DFT results

At the DFT (r2SCAN) level, an O atom (bonded to 2 In, 1 Ga and 1 Zn; to 2 In and 1 Zn without the defect; 3.58 Å from the defect) at interstitial H (charge +1; as a hydroxyl; nearest metals Zn at 2.4 Å, Zn at 2.4 Å, In at 2.7 Å, In at 2.7 Å and In at 2.7 Å) in amorphous InGaZnO4 of low density (5.24 g/cm³) (remark: such values missed their lab check; a learned potential made the glass; the sign means little, as η is near 1) shows a quadrupole coupling C_Q of ¹⁷O of 2.90 MHz and a field-gradient asymmetry η of 0.95.